DFT results

ThSe2Cl2 (C2/m), +3% biaxial strain in the (001) plane, other dimensions held; rVV10 (remark: without LO-TO splitting); top zone-centre optical mode: 263 cm-1
Ta2Pd (I4/mcm); EAM (force field); Debye temperature from elastic constants: 262.1 K